Computed values

transition-state theory on rev-vdW-DF2//r2SCAN+rVV10 (no better than guessing on published processes) run on bare W(110) versus amorphous SiO2 with 4.1 OH per nm², initial uptake of tetrakis(ethylmethylamido)hafnium after the inhibitor aniline (100 Pa; a full layer wherever it stays), precursor at 10 Pa (remark: this method missed its lab check on sticking probabilities; first steps on ideal surfaces, not a film's selectivity; one patch of a glass that a learned potential made; the slab has a lower form; this approach missed its lab check on selectivity; uptake on SiO2 may be too high; uptake on W(110) is rough) finished: log10 of the uptake rate on W(110) over that on SiO2 (150 °C) = -4.4, log10 of the uptake rate on W(110) over that on SiO2 (250 °C) = -5.7, log10 of the uptake rate on W(110) over that on SiO2 (350 °C) = -6.6